* amorphous In-Ga-Zn oxide (In:Ga:Zn = 1:1:2), In atom (neighbours O at 2.12, 2.12, 2.34 and 2.35 Å; H at 2.42 Å; nearest metal Zn at 2.84 Å; 1.94 Å from the defect) with the most spin in its sphere at an O vacancy holding one H (charge 0; as H on metal; the missing O was bonded to 1 In and 3 Zn; nearest metals Zn at 1.7 Å, In at 1.9 Å, Zn at 2.1 Å, Zn at 2.6 Å and Zn at 3.5 Å): r2SCAN (remark: a learned potential made the glass; it may ionize in a larger cell; this form is never the stable one in HSE06) s-orbital spin population in the atom's PAW sphere 0.177 electrons, p-electron spin moment of the atom within its PAW sphere 0.069 electrons, d component of the site-projected spin magnetisation (PAW sphere) 0.000 electrons
* Si dangling bond (back-bonded to two Ge and one O) near the HfO2/SiO2/Si0.75Ge0.25(001) interface with Si0.75Ge0.25 strained to Si, 0.4 Å into the Si0.75Ge0.25 from interface 4, the lower (001) face of Si0.75Ge0.25 against SiO2, total charge 0, reaction: among the atoms of Si-H + HCl, a step that breaks Si-H, O-H and Hf-Cl and forms Si-Cl and H-H: r²SCAN+rVV10 + transition-state theory with a kT/h prefactor (remark: one path at one site in one model; a more direct path may be much lower; the products have a lower arrangement; not checked against measurements) common logarithm of the zero-point-corrected back-reaction rate in s⁻¹ at 125 °C 1.5, common logarithm of the zero-point-corrected back-reaction rate in s⁻¹ at 400 °C 6.4
* a-SiO2 with a surface OH coverage of 4.1 per nm², dicobalt hexacarbonyl tert-butylacetylene adsorbed, lateral cell area: 1.45 nm²: rev-vdW-DF2//r²SCAN+rVV10 (remark: not checked against measurements; one patch of a glass that a learned potential made; the slab has a lower form) energy of molecular adsorption, with negative values meaning bound -0.89 eV
* wurtzite AlN:In with 16.7% cation substitution and In columns running along the c axis, supercell of Al40In8N48, σij = 0 for all components: LDA (remark: not checked against measurements) a 3.154 Å, c 5.063 Å
* a-Al2O3 with a surface OH coverage of 7.2 per nm², trimethylaluminium adsorbed on a full inhibitor layer of acetic acid (bound by AcOH + OH* → C2H3O2* + H2O; 5.4 per nm²), less one molecule per cell,, 10 Pa gas pressure, 1.11 nm² cell: transition-state theory on optB88-vdW//r²SCAN+rVV10 (remark: not checked against measurements; one patch of a glass that a learned potential made; the reference layer relaxed to a lower form; the slab has a lower form; with estimated vibrations) log10 of the equilibrium fractional coverage by the intact molecule at 250 °C, ignoring reactions -0.7
* gaseous Si(OMe)3(OAc), name: (acetato)trimethoxysilane: ωB97M-V//ωB97X-D3(BJ) (remark: not checked against measurements; the ion is at best metastable) EA_ad -0.44 eV, E(neutral) − E(anion) at the anion's equilibrium geometry 1.81 eV
* O–Rb pair (neutral atoms, isolated), lowest state identified, spin-unrestricted SCF: scalar-relativistic r²SCAN ⟨S²⟩ value at R = 1.6 Å 0.75, ⟨S²⟩ value at R = 1.8 Å 0.76, ⟨S²⟩ value at R = 2 Å 0.76
* reaction cyclo[CH2CH2CH2CH2CHCH]* → cyclo[CH2CH2CH2CHCHCH]* + H* on Si-terminated TiSi(210) (axes b < c < a): RPBE//rev-vdW-DF2 (remark: not checked against measurements) reaction energy relative to isolated adsorbed species, without coadsorbate interactions 0.67 eV
* beta-Si3N4 [P63/m], Si-site Mg adjacent to N-site O (Mg(Si)–O(N)), charge 0, spin 1/2, on the N site with 3 Si at a mean 1.74 Å, about C1 symmetry, nucleus: N with 2 Si at 1.74 Å and 1 Mg at 2.00 Å, with the most spin: HSE06 smallest-magnitude principal value of the ¹⁴N hyperfine tensor -12.2 MHz, ¹⁴N principal hyperfine coupling constant (middle by magnitude) -12.3 MHz, largest-magnitude principal value of the ¹⁴N hyperfine tensor 95.2 MHz, core-polarization correction to the ¹⁴N Fermi-contact hyperfine coupling -35.3 MHz
* rearranged RuHCl3⁺ → RuHCl2 + Cl⁺ (gas phase): ωB97M-V//ωB97X-D3(BJ) (remark: not checked against measurements; a ground state's spin is unsure) dissociation energy D_0 6.05 eV
* TiN(100) (clean surface), C atom (bonded to O and 2 C) of intact adsorbed hexafluoroacetylacetone (enol), at a coverage of 0.86/nm²: RPBE ΔSCF on r²SCAN+rVV10 geometries (remark: its lab check passed, but had no case like this; at best metastable, as a reacted form is lower) C 1s core-level binding energy relative to EF (calibrated against one experimental peak) 286.16 eV
* SiO2 on Si0.75Ge0.25(110) strained to Si, Si atom (bonded to 2 Si at 2.33 to 2.34 Å and 1 Ge at 2.35 Å; 0.0 Å from the defect's centre; 0.6 Å into the Si0.75Ge0.25 from the interface) at a Si dangling bond (backed by two Si and one Ge) (charge -1; 0.6 Å into the Si0.75Ge0.25 from the interface) in a stack: PBEsol ΔSCF on HSE06 geometries (remark: atoms' shifts narrowly missed their lab check; one small model of the interface; the frozen core made Si's shifts 12% too large in test molecules) Si 2p binding energy shift referenced to the average in the interior of defect-free Si0.75Ge0.25 -1.53 eV, Si 2p initial-state shift with respect to the average binding energy in the interior of the Si0.75Ge0.25 without the defect -1.53 eV, contribution of final-state effects to the silicon 2p XPS peak shift from the mean position inside the Si0.75Ge0.25 without the defect 0.00 eV